Computed values

Q: What does DFT (r2SCAN) give for the (010) surface of Pd2InSb in P21/c (9.4 Å film)?
A: The work function Φ is 4.43 eV.

Q: What does optB86b-vdW give for a thin (100)-oriented layer of Ni3Ru4 (roughly 8 Å in thickness, corresponding to a {221} face of the cubic parent)?
A: The work function Φ is 4.83 eV.

Task: estimate the DFT (r2SCAN) result for a thin (001)-oriented layer of AuSn4 (thickness of about 10 Å, with substitution of the outermost Sn by Ag).
Answer: work function Φ 4.15 eV

Q: What does rev-vdW-DF2 give for tetragonal C5Hf4V(110) surface in I4/mmm (9.1 Å thick)?
A: The work function Φ is 4.15 eV.

Q: What does rev-vdW-DF2 give for hexagonal ScTi2Zn6(10-10) surface in P6/mmm (12.7 Å thick)?
A: The work function Φ is 4.58 eV.

Task: estimate the DFT (r2SCAN) result for a thin (110)-oriented layer of TiV2 (thickness of about 9 Å, with substitution of the outermost Ti by Hf).
Answer: work function Φ 4.51 eV

Q: What does DFT-PBEsol give for tetragonal MoPt(101) surface in P4/mmm (6.8 Å thick)?
A: The work function Φ is 5.24 eV.

Task: estimate the DFT-PBEsol result for rhombohedral AuCoS2(10-10) surface in R-3m (4.8 Å thick).
Answer: work function Φ 5.57 eV

Q: What does DFT-PBEsol give for orthorhombic MnRu6V5(010) surface in Cmmm (12.6 Å thick) (remark: not the ground state)?
A: The work function Φ is 4.89 eV.

Q: What does DFT-PBEsol give for monoclinic AgInTi(100) surface in C2/m (7.1 Å thick)?
A: The work function Φ is 4.19 eV.

Task: estimate the HISS result for orthorhombic ordered Mn2Ga0.5Al0.5(100) surface in Cmmm (5.8 Å thick).
Answer: work function Φ 4.34 eV

Q: What does r²SCAN+D3(BJ) give for hexagonal Ca3Ge2In3Rh(10-10) surface in P-62m (19.0 Å thick)?
A: The work function Φ is 3.20 eV.

Q: What does hybrid DFT (HSE06) give for tetragonal Cu4Y(001) surface in I4/mmm (8.9 Å thick)?
A: The work function Φ is 3.28 eV.

Task: estimate the MS0 result for the (010) surface of ScRh6Ga5 in Cmmm (6.4 Å film).
Answer: work function Φ 4.78 eV

Task: estimate the r²SCAN+rVV10 result for orthorhombic CrRh(100) surface in Cmmm (11.4 Å thick).
Answer: work function Φ 4.90 eV

Task: estimate the r²SCAN+rVV10 result for the (11-20) surface of ScZrPSe in R3m (7.3 Å film).
Answer: work function Φ 3.56 eV

Q: What does DFT (r2SCAN) give for the (001) surface of CaNi4Ge6 in I-42m (8.7 Å film)?
A: The work function Φ is 4.52 eV.

Q: What does DFT (r2SCAN) give for monoclinic Ag2Au6Zn3(100) surface in C2/m (9.2 Å thick)?
A: The work function Φ is 4.59 eV.

Q: What does hybrid DFT (HSE06) give for hexagonal CrMo2N4W(11-20) surface in P-6m2 (7.0 Å thick)?
A: The work function Φ is 4.42 eV.

Q: What does DFT-PBEsol give for tetragonal Fe4Sn6Y(001) surface in I-42m (14.1 Å thick) (remark: doubtful)?
A: The work function Φ is 4.57 eV.

Task: estimate the SOGGA result for trigonal C4NbSiTa2(11-20) surface in P3m1 (4.9 Å thick).
Answer: work function Φ 4.18 eV

Task: estimate the hybrid DFT (HSE06) result for the (101) surface of Hf4MoGe3 in I4/mcm (9.3 Å film).
Answer: work function Φ 3.83 eV

Q: What does DFT (LDA) give for the (100) surface of PdAu2Al6 in Immm (4.2 Å film)?
A: The work function Φ is 4.77 eV.

Q: What does DFT (r2SCAN) give for the (100) surface of TiMnSb in P4/nmm (4.1 Å film)?
A: The work function Φ is 4.03 eV.

Task: estimate the DFT (LDA) result for the (001) surface of HfNbSn in I4/mmm (22.7 Å film).
Answer: work function Φ 4.40 eV

Q: What does HISS+SOC give for tetragonal AgMoPt2(110) surface in P4/mmm (3.9 Å thick)?
A: The work function Φ is 4.89 eV.

Q: What does DFT (r2SCAN) give for hexagonal Ge2SiTi3Zr3(10-10) surface in P-62m (6.1 Å thick)?
A: The work function Φ is 3.56 eV.

Task: estimate the DFT (r2SCAN) result for tetragonal MnNiP(100) surface in P4/nmm (8.4 Å thick).
Answer: work function Φ 4.58 eV

Task: estimate the hybrid DFT (HSE06) result for ε-Cu3Sn(001) surface in Pmmn (4.8 Å thick) (remark: doubtful).
Answer: work function Φ 4.49 eV

Task: estimate the hybrid DFT (HSE06) result for tetragonal Cu2MgY2(100) surface in P4/mbm (3.8 Å thick).
Answer: work function Φ 3.00 eV

Task: estimate the DFT (r2SCAN) result for monoclinic N5Sn2Ti3(100) surface in C2/m (20.0 Å thick).
Answer: work function Φ 3.79 eV

Q: What does DFT-PBEsol give for tetragonal Sb2SnZn2(100) surface in I4cm (12.5 Å thick)?
A: The work function Φ is 4.86 eV.